| crystal | symmetry | system | theory | remark | result |
|---|---|---|---|---|---|
| pristine Cu(100) slab | - | gain peak (mostly the antisymmetric deformation of CH3 bonded to N) in the infrared difference spectrum (after less before, reacting groups only, field normal to the surface, 20 cm-1 line width) of the step SiMe3(NMe2) → SiMe3* + NMe2*, 1.0 nm² per periodic cell | r2SCAN+rVV10 | such values missed their lab check in r2SCAN+rVV10; the product may have lower forms | harmonic frequency 1482 1/cm |
| pristine Ir(111) slab | - | band of the symmetric Mo-F stretch of F bonded to Ir and Mo (mixed with the Ir-Mo stretch of Mo bonded to five F and Ir; skeletal bend at Mo bonded to five F and Ir; the lower in wavenumber of 2 such; one mode per cell) at the reacting site after the step MoF6 → MoF5* + F*, 1.0 nm² per periodic cell | r2SCAN+rVV10 | such values missed their lab check in r2SCAN+rVV10; the product may have lower forms | harmonic frequency 310 1/cm |
| clean AlN(101̄0) slab | - | band of the antisymmetric N-C stretch of CH3 bonded to N (the highest in wavenumber of 3 such; one mode per cell) at the reacting site after the step Hf(NMe2)4 → Hf(NMe2)3* + NMe2*, 0.9 nm² per periodic cell | HSE06-D3(BJ) | the product may have lower forms | harmonic frequency 1216 1/cm |
| amorphous HfO2 with 6.7 OH per nm² | - | band of the bend of OH bonded to two Hf (mixed with the antisymmetric Hf-O stretch of OH bonded to two Hf; the 5th highest in wavenumber of 6 such; 3 modes per cell) at the reacting site before the step O-H* + O-HfCl3* → (O)2HfCl2* + HCl (earlier: HfCl4 binds at O-H and loses Cl as HCl), 1.2 nm² cell | GGA-PBEsol | such values missed their lab check in r2SCAN+rVV10; one small patch, and a learned potential made the glass | intensity-weighted band centre (harmonic) 608 1/cm |
| rutile titanium dioxide | No. 136 | Al-for-Ti substitution next to H in an interstitial position (Al_Ti–Hᵢ), charge 0, C1 symmetry, local vibrational mode: the 2nd highest of 2, a bend or wag of H across its bond to O | RPBE at r2SCAN's lattice | the perfect host has unstable modes in r2SCAN | harmonic vibrational frequency 1037 1/cm |
| molybdenite (molybdenum disulfide) | No. 194 | C-for-S substitution next to a S vacancy defect (CS–VS), 2H polytype, at the measured lattice, charge -1, Cs but nearly C3v symmetry, local vibrational mode: the 2nd highest of 3 | RPBE | - | harmonic vibrational frequency 703 1/cm |
| diamond-cubic Ge | Fd-3m | C on Ge's site next to N on Ge's site, at the measured lattice, charge -1, C3v symmetry, local vibrational mode: the 2nd highest of 3, 2-fold degenerate | r2SCAN meta-GGA | a nearby empty level may soften the modes too much; the cell may be too small | harmonic vibrational frequency 562 1/cm; harmonic frequency calculated in the 64-atom host supercell with one k-point 580 1/cm; harmonic vibrational frequency with the defect's ¹⁴N replaced by ¹⁵N 545 1/cm |
| α-cristobalite SiO2(101) with 4.9 single silanols per nm² | - | band of the Si-O stretch of O bonded to Hf and Si (mixed with the Hf-O stretch of O bonded to Hf and Si; one mode per cell) at the reacting site before the step O-HfCl3* + H2Se → O-HfCl2(SeH)* + HCl (earlier: HfCl4 binds at O-H and loses Cl as HCl), 1.6 nm² cell | rev-vdW-DF2 | such values missed their lab check in r2SCAN+rVV10 | harmonic frequency 997 1/cm |
| clean InAs(110) slab | - | band of the antisymmetric C-H stretch of CH3 bonded to Si (6 modes per cell) at the reacting site after the step SiMe3(NMe2) → SiMe3* + NMe2*, 1.6 nm² per periodic cell | GGA-PBEsol | the product may have lower forms | intensity-weighted band centre (harmonic) 3022 1/cm |
| H/Si₀.₅Ge₀.₅(100)-(2×1) with two H per dimer (one on each atom) | - | band of the Ge-H stretch of GeH bonded to three Si (one mode per cell) at the reacting site before the step Si-H* + Hf(NEtMe)4 → Si-Hf(NEtMe)3* + HNEtMe, 1.2 nm² per periodic cell | GGA-PBEsol | one random arrangement of the alloy | harmonic frequency 2010 1/cm |
| H-terminated Si(100)-(2×1) (one H per dimer atom) | - | band of the antisymmetric Si-O stretch of O bonded to C and Si (mixed with the O-C stretch of CH3 bonded to O; one mode per cell) at the reacting site after the step Si-H* + Si(nPr)(OMe)3 → Si-Si(nPr)(OMe)2* + MeOH, 1.2 nm² per periodic cell | r2SCAN+rVV10 | the product may have lower forms | harmonic frequency 811 1/cm; harmonic band position after H → D exchange 773 1/cm |
| GaN(10-10), with one NH2 on each top Ga and one H on each top N | - | band of the Ga-N stretch of NH bonded to Ga and Si (mixed with the Si-N stretch of NH bonded to Ga and Si; one mode per cell) at the reacting site after the step N-H* + SiMe3(NMe2) → N-SiMe3* + HNMe2, 1.0 nm² cell | GGA-PBEsol | another conformer than in r2SCAN+rVV10; the product may have lower forms | harmonic frequency 479 1/cm |